Compound & Case & Theory & Remark & Energy change per unit area [meV/Å²] \\
\hline
SnS$_{2}$/Ga$_{2}$Se$_{3}$ heterobilayer with polar α-In$_{2}$Se$_{3}$-type Ga$_{2}$Se$_{3}$ & 1×1 on 1×1 unit cells, polar layer strained to match, value with its dipole toward SnS$_{2}$ minus value with it pointing away & rev-vdW-DF2 & not checked against measurements; rough, as the gap is nearly or fully closed; sensitive to the choice of valence shells & -0.47 \\
monolayer GaSe-type AlSe on a polar monolayer of CuInP2Se6 & √3×√3 on 1×1 cells, rotated by 30°, the polar layer strained to fit, as the polar layer's dipole switches from away from GaSe-type AlSe to toward it & HSE06-D3(BJ) on r2SCAN+rVV10 geometries & not checked against measurements; probably too large, from the D3 term & -2.23 \\
monolayer WS2 on a polar monolayer of CuInP2Se6 & 2×2 on 1×1 cells, the polar layer strained to fit, as the polar layer's dipole switches from away from WS2 to toward it & rev-vdW-DF2 & not checked against measurements; sensitive to the choice of valence shells & -1.54 \\
heterobilayer with BN on top of polar CuInP$_{2}$Se$_{6}$ & √7×√7-on-1×1 stacking rotated by 19°, strain put on the polar layer, its polarization switched from pointing away from BN to pointing toward it & rev-vdW-DF2 & not checked against measurements; sensitive to the choice of valence shells & -0.89 \\
monolayer SnSe2 on a polar monolayer of α-In2Se3-type Ga2Se3 & 1×1 on 1×1 cells, the polar layer strained to fit, as the polar layer's dipole switches from away from SnSe2 to toward it & optB86b-vdW & not checked against measurements; rough, as the gap is nearly or fully closed; sensitive to the choice of valence shells & 1.06 \\